DFT results

[PBEsol] tetragonal CoFe₃(1 1 0) surface (P4/mmm, #123), 5.9 Å thick film: average distance from each atom to its closest neighbor = 2.393 angstrom, film thickness t from the outermost nuclear positions = 3.986 angstrom, minimum atomic pair distance r_min = 2.355 angstrom
[r2SCAN] La3Ac (Pm-3m): mean atomic volume = 39.1 Å3/atom
[LDA] orthorhombic NiAuSn₈(0 1 0) surface (C222, #21), 5.7 Å thick film (remark: doubtful: the k-mesh, or the interpolation on it, may be too coarse): N(E) within ~0.2 eV of E_F = 0.196 states/eV per atom
[LDA] Ti₂Ag, (001) surface slab, thickness ≈ 12 Å: work function Φ = 4.27 eV
[PET-OMat-S (machine-learned potential)] monoclinic ordered Sc₀.₆In₀.₄N (C2/m, #12): lowest zone-centre optic mode frequency (negative when imaginary) = 110.2 cm-1
[HSE06@PBE] AgAlO2 (Pna21), (010) surface, 3.4 Å film: IP = 7.32 eV
[PBEsol] SrCrO4 (P21/c), (001) surface, 3.4 Å film (remark: doubtful): calculated bandgap = 3.01 eV; vs measured: bulk SrCrO4 (P21/c): band gap = 2.44 eV
[LAK] cubic Hf₄C₃N (Pm3̄m, #221), Y substituting for Hf (Y_Hf) (next to 4 C and 2 N), 6.25% Y-doped: N(E) within ~0.4 eV of E_F = 0.156 states/eV per atom
[MACE-MPA-0 (machine-learned potential)] monoclinic Fe₄Ni₃PdB₈ (Cm, #8): G_H = 89.81 GPa, polycrystalline Young's modulus (Hill) = 237.0 GPa, ω_max(Γ) of the simulation cell = 687.8 cm-1, mixing energy relative to FeNiB₂ and FePdB₂ in the Pmn21 structure = 17.11 meV atom⁻¹
[LDA] ZrSiC2 (R3m), B substituting for C (next to 1 Si), under +3.6% of biaxial strain in the (0001) plane (on the ordered crystal's own axes), 1 in 14 (remark: doubtful: it includes the strain energy of another functional's geometry): substitution energy = 2.17 eV
[r2SCAN] monoclinic ordered Ge₀.₄Si₀.₆ (C2/m, #12): lattice parameter a = 6.774 angstrom, b = 3.910 angstrom, unit cell dimension c = 16.12 angstrom
[PBEsol] α-cristobalite germania(0 0 1) surface, 7.2 Å thick film: electron affinity = 5.88 eV
[PBE] InGa2N3 (Cmc21): mean atomic volume = 13.0 Å3/atom
[r2SCAN] monoclinic ordered In₀.₄Ga₀.₄Al₀.₂P (Cm, #8): calculated minimum vertical band gap = 1.837 eV
[optB88-vdW] TiS2 (P-3m1), sheet, 1 layer: IP = 5.86 eV
[PBEsol] In6P3SbAs2 (P31m): mean atomic volume = 27.7 Å3/atom
[LDA] monoclinic ordered PbGeSe₁.₅Te₁.₅ (Cm, #8): lattice parameter a = 18.80 angstrom, b = 4.056 angstrom, unit cell dimension c = 7.094 angstrom, calculated density = 7.444 g cm⁻³, average distance from each atom to its closest neighbor = 2.747 angstrom, interaxial angle β in the conventional cell = 103.4 deg
[r2SCAN] CoNi6 (C2/m): magnetization M = 0.86 μB per atom
[PBEsol] orthorhombic Sc₂YGaN₄ (Pmmm, #47), O substituting for N (O_N) (next to 2 Ga, 2 Sc and 2 Y), sublattice concentration 1/16: lattice parameter a = 3.173 angstrom, b = 4.627 angstrom, unit cell dimension c = 6.303 angstrom, average bond length at the dopant site (6 nearest neighbors) = 2.317 angstrom, per-atom volume change ΔV/V_0 = -0.272 %
[rev-vdW-DF2] HfSTe (P3m1), sheet, 3 layers (remark: doubtful): work function Φ = 4.72 eV
[PBEsol] calcite calcium carbonate, Cu substituting for Ca (Cu_Ca), 25% Cu-doped: total magnetization of the cell = 1 μB, largest local magnetic moment (spin contribution) = 0.611 μB
[rigid-ion Morse (force field)] monoclinic Sn₂TiSiO₈ (Pm, #6): mean atomic volume = 10.7 Å3/atom
[PBE] triclinic ordered In₀.₅Ga₀.₅Al₂ScO₆ (P1̄, #2): directionally averaged hole effective mass (harmonic mean) = 1.280 m₀, G_H = 65.01 GPa, polycrystalline Young's modulus (Hill) = 168.9 GPa, ω_max(Γ) of the simulation cell = 767.4 cm-1
[rev-vdW-DF2] CuFeCl4 (C2/m): magnetization M = 0.83 μB per atom
[vdW-DF] orthorhombic HfTiNbN₃(0 1 0) surface (Imm2, #44), 4.4 Å thick film: N(E) within ~0.2 eV of E_F = 0.504 states/eV per atom
[PBE+D3] rhombohedral ordered InTe₀.₅Se₀.₅ (R3m, #160) (remark: doubtful): C44 = 8.00 GPa, ν_VRH = 0.289
[PET-OMAD-S+D3(BJ) (machine-learned potential)] monoclinic ordered Bi₄Te₀.₅Se₂.₅ (P2/m, #10) (remark: doubtful): mixing energy relative to Bi₄Te₃ and Bi₄Se₃ in the R3̄m structure = 11.03 meV atom⁻¹
[r2SCAN+rVV10] trigonal ordered InTe₀.₂₅Se₀.₅S₀.₂₅ (P3m1, #156), neutral S-on-Te antisite (S_Te), 32-atom simulation cell, with respect to the elemental phases (remark: doubtful: it includes the strain energy of another functional's geometry): E_f = -0.79 eV
[PBEsol] monoclinic MgPb(1 0 0) surface (C2/m, #12), 5.5 Å thick film: work function Φ = 3.96 eV
[r2SCAN] tetragonal ordered MgSn₀.₅Si₀.₅N₂ (I4̄, #82), neutral Si-on-Mg antisite (Si_Mg) (site 1 of 2), 32-atom simulation cell, with respect to the elemental phases (remark: doubtful: it includes the strain energy of another functional's geometry): E_f = 4.94 eV
[PET-OMat-S (machine-learned potential)] AgCrSeTe (R3m): mean atomic volume = 28.0 Å3/atom
[MACE-MPA-0+D3(BJ) (machine-learned potential)] polar orthorhombic zirconium dioxide: formation energy = -3.58 eV atom⁻¹; vs measured: ZrO2 (baddeleyite, P21/c): formation enthalpy = -1097.5 kJ/mol, or -3.7916 eV/atom (298 K)